First-principles data

compound & symmetry & functional & real part of the relative permittivity at 633 nm & imaginary part of the dielectric constant at a wavelength of 633 nm \\
\hline
DyPt2Si2 & P4/nmm & DFT-r2SCAN & -2.4 & 11 \\